First-principles data

According to AM05, tetragonal SiGe2N4 in No. 122 (remark: doubtful: it includes the strain energy of another functional's geometry) has an energy of mixing from Si3N4 and Ge3N4 in the I-43d structure of -4.837 meV/atom.

According to revTPSS, tetragonal Si5GeN8 in No. 82 (remark: doubtful: it includes the strain energy of another functional's geometry) has an energy of mixing from Si3N4 and Ge3N4 in the I-43d structure of 3.646 meV/atom.

At the LDA level, monoclinic Si3Ge3N8 in No. 5 shows an energy of mixing from Si3N4 and Ge3N4 in the I-43d structure of -1.219 meV/atom.